First-principles data

[AM05] AlAgCo2 (space group P3m1, trigonal), uniaxial [1-100] strain of +2%, laterally clamped: average DOS within approximately ±0.2 eV of the Fermi level = 0.826 states/eV per atom, mean carrier speed at the Fermi energy = 2.888 10⁵ m/s, spin polarization ratio near the Fermi energy = -50.80 %, largest on-site spin moment = 1.827 μ_B
[r2SCAN+SOC] TaHf3C4 (space group I4/mmm, tetragonal): average DOS within approximately ±0.2 eV of the Fermi level = 0.179 states/eV per atom
[HSE06] MoGeAs (space group P3212, trigonal): average DOS within approximately ±0.2 eV of the Fermi level = 0.488 states/eV per atom
[PBEsol] B11 CuTi, (110) in-plane biaxial strain of +3%: average DOS within approximately ±0.2 eV of the Fermi level = 0.611 states/eV per atom, mean carrier speed at the Fermi energy = 3.880 10⁵ m/s, strain energy per atom = 19.70 meV per atom, mean biaxial stress (tension positive) = 7.305 GPa
[PBEsol] Cu3S (space group Cmcm): average DOS within approximately ±0.2 eV of the Fermi level = 0.336 states/eV per atom
[PBEsol] Al2CuTi3 (space group P3m1, trigonal): average DOS within approximately ±0.2 eV of the Fermi level = 0.980 states/eV per atom, G_VRH = 25.49 GPa, VRH-averaged elastic modulus E = 71.03 GPa, elastic stiffness coefficient c11 = 125.8 GPa, elastic stiffness coefficient c12 = 106.9 GPa, elastic stiffness coefficient c13 = 81.64 GPa
[PBEsol] TiLiTe2 (space group P-3m1, trigonal): average DOS within approximately ±0.2 eV of the Fermi level = 0.551 states/eV per atom, mean carrier speed at the Fermi energy = 3.040 10⁵ m/s, spin polarization ratio near the Fermi energy = 19.46 %, largest on-site spin moment = 0.500 μ_B
[HSE06] W5Nb3 (space group P-4m2), on the lattice of W5Mo3 (remark: doubtful): average DOS within approximately ±0.2 eV of the Fermi level = 0.680 states/eV per atom
[BLYP] Ti3Ga5 (space group Pmmm): average DOS within approximately ±0.2 eV of the Fermi level = 0.584 states/eV per atom
[r2SCAN] Ga5N4As (space group Imm2, orthorhombic): average DOS within approximately ±0.2 eV of the Fermi level = 0.049 states/eV per atom
[revTPSS] Ta2MgC (space group P63/mmc, hexagonal): average DOS within approximately ±0.2 eV of the Fermi level = 0.356 states/eV per atom
[WC] GaInPSb (space group R3m, rhombohedral), uniaxially strained by +2.4% along [0001]: average DOS within approximately ±0.2 eV of the Fermi level = 0.093 states/eV per atom, strain energy per atom = 4.622 meV per atom, applied uniaxial stress (σ > 0 for tension) = 2.190 GPa